LAK run on NbWC2 (#123) (remark: doubtful: it includes the strain energy of another functional's geometry) finished: energy of mixing from NbC and WC in the Fm-3m structure = -0.085 meV/atom
LAK run on NbW7C8 (Fm-3m) (remark: doubtful: it includes the strain energy of another functional's geometry) finished: energy of mixing from NbC and WC in the Fm-3m structure = -6.004 meV/atom